First-principles data

Calculations on aluminogermanate sodalite Na₄Al₃Ge₃O₁₂I with HSE06 yield a calculated bandgap energy of 4.8 eV.

With r²SCAN, we obtain for orthorhombic CuZn₂GaS₄ (P222₁, orthorhombic) a calculated bandgap energy of 1.5 eV.

With r2SCAN+U, we obtain for monoclinic LuCu₃In₂O₆ (C2/m, monoclinic) a B0 of 136 GPa.

With r²SCAN, we obtain for rhombohedral AuScO₂ (R3̄m, rhombohedral) (temperature: 300) a κL along c at 300 K (r2SCAN-BTE) of 21.83 W/m·K.

With r2SCAN+rVV10, from the optical spectrum, we obtain for monoclinic Cu₂Ge₃As₂Te₂ (Pc, monoclinic) (wavelength: 1064, thickness: 10) a Drude plasma energy ħω_p of 3.51 eV.

Calculations on monoclinic ordered CuBSe₁.₅S₀.₅ (C2, monoclinic) with ensemble Monte Carlo (on r2SCAN's valleys corrected by HSE06) yield a relative decrease in electron velocity between the peak-velocity field and twice that field of 8 %, a peak electron drift velocity of 1.24 10⁷ cm/s, a field E at which electron vd reaches 90% of v_max of 28 kV/cm, a longitudinal electron mobility (∥ E, Monte Carlo) of 860 cm²/(V s), an ensemble-averaged electron energy at a field strength of 100 kV/cm of 0.257 eV and an average electron transit velocity for the first 50 nm traveled in a 100 kV/cm field of 1.56 10⁷ cm/s.

With G₀W₀@r2SCAN, we obtain for monoclinic TlInGaI₃ (P2₁/m, monoclinic) (start: r²SCAN) a smallest vertical quasi-particle gap at the G₀W₀ level with an r²SCAN reference of 2.74 eV and a lowest direct bandgap relative to the fundamental bandgap (one-shot GW from r2SCAN) of 0.12 eV.

Calculations on orthorhombic Sc₂ZrRu₃ (Cmmm, orthorhombic) with r²SCAN yield a net magnetic moment μ of 0.0 μ_B/atom.

With PBEsol, we obtain for trigonal ScNbMoC₃ (P3m1, trigonal) a density ρ of 6.82 g/cm3 and an electronic DOS g(EF) of 0.32 per eV per atom.

Calculations on I-copper tungsten selenide with r²SCAN yield an atomic volume of 25 Å³/atom.

Calculations on rhombohedral YCuSnSe₃ (R3m, rhombohedral) with r²SCAN yield a density ρ of 5.63 g/cm3, an energy relative to competing phases of 76 meV per atom and a crystal binding energy relative to isolated atoms of 4.19 eV/atom.

With r2SCAN+rVV10, we obtain for RbCuSe (P63/mmc) a density ρ of 4.95 g/cm3, an energy relative to competing phases of 14 meV per atom and a crystal binding energy relative to isolated atoms of 3.33 eV/atom.

Calculations on tetragonal ordered Ta₀.₂₅Nb₀.₇₅BO₄ (P4̄m2, tetragonal) with HSE06 yield an atomic volume of 9 Å³/atom.

With isotropic Eliashberg theory in r2SCAN, we obtain for orthorhombic TbRe₄Ge₂ (Cmmm, orthorhombic) an isotropic Eliashberg Tc of 5.9 K.

With r2SCAN+rVV10, we obtain for orthorhombic HgCdAsBr (Pmma, orthorhombic) a conduction-band effective mass of 0.19 m_0.

Calculations on trigonal Ti₄SiN₃ (P3̄m1, trigonal) with r²SCAN yield a r2SCAN superconducting gap anisotropy on the Fermi surface of 49 %, a clean-limit coherence length (r2SCAN) of 86 nm, a clean-limit London penetration depth (r2SCAN) of 63 nm, a r2SCAN product λ⟨ω²⟩ of EPC constant and mean square phonon frequency of 901 meV² and a logarithmically averaged phonon energy ħω_log of 29.8 meV.

With r2SCAN+U, we obtain for Cr5O12 (Pbcn) (temperature: 300) a Γ_4ph/Γ_total of heat-carrying phonons at 300 K (r2SCAN+U, BTE) of 6.0 % and a MFP above which phonons contribute half of κL at 300 K from the Boltzmann transport equation with r²SCAN+U of 80.7 nm.

With r2SCAN+U, we obtain for orthorhombic NiPt₃O₄ (Cmmm, orthorhombic) (remark: the magnetic order is undecided) a net magnetic moment μ of 0.2 μ_B/atom.

Calculations on triclinic K₂SiS₄ (P1̄, triclinic) with HSE06 yield a calculated minimum vertical gap between the valence and conduction bands of 3.74 eV.

Calculations on K5Cu3O4 (P21) with r2SCAN+U yield a calculated bandgap energy of 1.9 eV.

Calculations on orthorhombic K₃InP₂ (Ibam, orthorhombic) with HSE06 yield a calculated bandgap energy of 1.6 eV.

Calculations on an orthorhombic lead hafnate(001) slab (Pbam, orthorhombic) with r²SCAN yield a γ_surf of 0.9 J/m².

With HSE06, we obtain for monoclinic LiCu₃Ge₂O₆ (C2/m, monoclinic) a calculated minimum vertical gap between the valence and conduction bands of 2.51 eV.

With r2SCAN+rVV10, we obtain for monoclinic K₃TeSeSCl (Pm, monoclinic) a net magnetic moment μ of 0.0 μ_B/atom.

With HSE06, we obtain for pyrite-type magnesium ditelluride a calculated minimum vertical gap between the valence and conduction bands of 1.83 eV.

Calculations on orthorhombic Sc₃TiTa (Pnma, orthorhombic) with r²SCAN yield a net magnetic moment μ of 0.0 μ_B/atom.

With AMSET without the carriers' screening of phonons (r2SCAN's bands fitted to HSE06's, with spin-orbit coupling), we obtain for HgCd2ZnSb4 (Pc) a hole mobility at 600 K (AMSET) of 121 cm²/(V s), a (S²σ)_max for hole doping (AMSET, T = 600 K) of 20.8 μW/(cm K²), an AMSET-predicted Seebeck coefficient α at nh = 10¹⁹ cm⁻³ and T = 600 K of 275 μV K⁻¹, a dimensionless figure of merit at 600 K, optimized over hole concentration, for an assumed phonon thermal conductivity of 0.75, an AMSET hole mobility along the second-best axis at 600 K of 71 cm²/(V s) and a hole POP scattering rate at 600 K (undoped crystal) of 44.0 per ps.

Calculations on a trigonal SrLaCeN₃(112̄0) slab (P3m1, trigonal) with r²SCAN yield a γ_surf of 1.2 J/m².

Calculations on orthorhombic HgGeS (Pmn2₁, orthorhombic) (carriers: electrons) with HSE06 with spin-orbit coupling where it matters, at 300 K yield an n-type DOS effective mass md* at the HSE06 level of 0.05 m_0.

With r²SCAN, we obtain for orthorhombic TiRu₇O₁₆ (Immm, orthorhombic) a ⟨ε2^inter⟩ (λ = 800–2500 nm) of 13.7, a mean absorption cross section per unit volume of a small sphere in water at wavelengths from 700 to 1350 nm of 7.5 μm² per μm³ and a mean absorption cross section per unit volume of a small sphere in water at wavelengths from 400 to 700 nm of 17.6 μm² per μm³.

Calculations on monoclinic BeGeSe₃ (Cc, monoclinic) with r²SCAN yield a density ρ of 4.67 g/cm3, an energy relative to competing phases of 74 meV per atom and a crystal binding energy relative to isolated atoms of 3.54 eV/atom.

Calculations on orthorhombic Mg₃N₂ (magnesium nitride) (Pbcn, orthorhombic) with r²SCAN yield a r2SCAN electronic dielectric constant of 5.33.